Calculated properties

* nitrided SiO2 on the 4H-SiC{0001} faces, C atom (bonded to 1 H at 1.09 Å and 3 Si at 1.99 to 2.02 Å; 2.9 Å from the defect's centre; 0.9 Å into the amorphous SiO2 from the interface at the Si face (0001) of 4H-SiC) at interstitial H (charge -1; 0.7 Å into the amorphous SiO2 from the interface at the Si face (0001) of 4H-SiC) in a stack: r2SCAN ΔSCF on HSE06 geometries (remark: atoms' shifts narrowly missed their lab check; one small model of the interface) C 1s core-level shift relative to the same atom in the defect-free structure -1.19 eV
* [CuI2(H2O)3] in water, square-pyramidal geometry, spin doublet: ωB97M-V/SMD//B3LYP-D4 with no outer waters Cu-I bond order (Wiberg) 0.46, minimum Cu–water Wiberg bond order 0.06, largest Wiberg index between copper and any aqua ligand 0.12
* MoP (molybdenum monophosphide) [No. 187], Mo-site Mn: r²SCAN (remark: not checked against measurements) solution energy of Mn relative to bulk Mn and bulk Mo 0.90 eV
* amorphous gallium zinc oxide with an atomic Ga:Zn ratio of 1:5, O atom (bonded to 4 Zn; 3.28 Å from the defect) at an O vacancy (charge 0; the missing O was bonded to 2 Ga and 1 Zn; nearest metals Ga at 1.5 Å, Ga at 1.5 Å, Zn at 2.1 Å, Zn at 3.0 Å and Zn at 3.4 Å): r²SCAN (remark: such values missed their lab check; a learned potential made the glass) electric quadrupole coupling constant C_Q of the O-17 nucleus 2.25 MHz, electric field gradient asymmetry parameter 0.22
* amorphous indium gallium oxide with an atomic In:Ga ratio of 1:1, O atom (bonded to 4 In at 2.11 to 2.35 Å), pristine structure from quench run 7: HSE06 on r2SCAN geometries (remark: such values missed their lab check; a learned potential made the glass) electric quadrupole coupling constant C_Q of the O-17 nucleus 1.60 MHz
* amorphous Ga2O3, Ga atom (bonded to 4 O; 3.92 Å from the defect) at interstitial H (charge -1; as H on metal; nearest metals Ga at 1.5 Å, Ga at 2.6 Å, Ga at 2.6 Å, Ga at 2.7 Å and Ga at 3.4 Å): LAK on r2SCAN geometries (remark: such values missed their lab check; a learned potential made the glass; usually not the lowest form at this charge) nuclear quadrupole coupling constant C_Q of ⁷¹Ga -13.2 MHz
* (0001)-oriented GaN with NH2 (θ = 0.75) and NH3 (θ = 0.25) on separate top Ga atoms, after Br-for-NH2 substitution at an areal density of 2.9 × 10¹⁴ cm⁻², surface area of 1.05 nm² per cell: r2SCAN+rVV10 (remark: a rebuilt layer, which a real surface needn't reach; the polar slab has an unscreened field) vacuum-referenced VBM of the slab's upper half -6.27 eV, E_LUMO − E_vac for the upper half of the slab -2.96 eV
* Al atom inserted into amorphous As2Se3, charge: +1, configurational average over supercells: PBEsol on r2SCAN geometries (remark: the same calculation in r2SCAN missed its lab check; a learned potential made the glass; the guest binds to a flaw of the glass in some cells) Em for migration 10 Å away from the lowest-energy site 1.52 eV